First-principles data

At the r2SCAN meta-GGA level, Au₂Ba₈NPd in Cmmm, #65 shows an absorption of a small sphere in water (400 to 700 nm) of 39 μm²/μm³ and an absorption of a small sphere in water (700 to 1350 nm) of 10 μm²/μm³.
According to r2SCAN meta-GGA, La₂NiP₄Pt₃ in P-4m2, #115 has an absorption of a small sphere in water (400 to 700 nm) of 15 μm²/μm³ and an absorption of a small sphere in water (700 to 1350 nm) of 7.1 μm²/μm³.